Simulation summary

VAl2O5 in Cmcm was studied in derived from displacements and Berry phases for the dielectric response (r2SCAN+U), where its average polar-mode frequency ⟨ω⟩ equals 232 cm-1.
Within r2SCAN, VTa5(010) surface in Cmmm is found to have a surface energy of 2.58 J/m2.
Cu2SiS3(010) surface in P21/c was studied in r2SCAN, where its surface energy equals 0.31 J/m2.
D019 Ir3W(10-13) surface was studied in r2SCAN, where its surface energy equals 3.16 J/m2.
SrBaNBr in R-3m was studied in G0W0@r2SCAN, where its G0W0 onset of fast impact ionisation for electrons equals 5.34 eV, its one-shot GW band gap adopted for the impact-ionization rate calculation equals 2.70 eV, its fast impact ionisation onset E_onset for holes (G₀W₀) equals 10.6 eV and its G0W0 quasiparticle lifetime of electrons 15 eV above the conduction band minimum equals 0.63 fs.
Within HSE06, Cr2UO6 in P-31m is found to have an ω_max(Γ) in HSE06 without LO-TO splitting of 777 cm-1, a HSE06 IIR of the most intense line of 4240 km/mol per formula unit, a HSE06 total integrated infrared absorption intensity per unit volume of 114.56 km/mol per Å³ and a fraction of the total IR intensity in the strongest line (HSE06) of 37 %.
Within r2SCAN+rVV10, HgCd4Se5 in R3m is found to have an a-axis lattice thermal conductivity at 300 K (r2SCAN, phonon BTE) of 1.52 W/(m K), a κL along b at 300 K (r2SCAN, phonon BTE) of 1.52 W/(m K), a κL along c at 300 K (r2SCAN-BTE) of 0.84 W/(m K), a phonon mean-free-path at a normalised accumulated thermal conductivity of 0.5 at 300 K (Peierls–Boltzmann equation, r²SCAN) of 13.0 nm, a directionally averaged lattice thermal conductivity κl at 300 K for a monoisotopic composition (Peierls–Boltzmann equation, r2SCAN) of 1.31 W/(m K) and a four-phonon scattering fraction for heat-carrying modes at 300 K from the Boltzmann transport equation with r2SCAN of 40.9 %.
Within r2SCAN+rVV10, Ga2Mn in P4/mmm is found to have a V/N of 16.1 Å³ per atom.
CdLa2Si2 in P4/mbm was studied in r2SCAN, where its resistivity ρ at 300 K equals 72.8 μΩ cm.
Within Boltzmann equation in PET-MAD, on a structure that the potential relaxed and DFT didn't, Cu2ZnSiS4 (copper zinc silicon sulfide) in I-42m (temperature: 300) is found to have an average phonon thermal conductivity at 300 K from Boltzmann transport with an ML potential of 5.06 W/(m K), a largest eigenvalue of the κl tensor at 300 K (MLIP + BTE) of 5.26 W/(m K), a smallest eigenvalue of κ_lat (ML potential, phonon BTE, T = 300 K) of 4.66 W/(m K), a highest-to-lowest directional ratio of lattice thermal conductivity κl at 300 K obtained by solving the BTE with a machine learning potential (MLP) of 1.13, a MLIP-BTE average κ_lat at 300 K with no isotope scattering of 5.11 W/(m K) and an average phonon linewidth as a percentage of frequency at 300 K from a BTE calculation with a machine learning potential (MLP) of 3.17 %.
CuPd2Cr in P4/mmm was studied in r2SCAN, where its bulk modulus B equals 159 GPa.
PtCaGe(101) surface in Pnma was studied in r2SCAN, where its E_vac − EF equals 2.87 eV.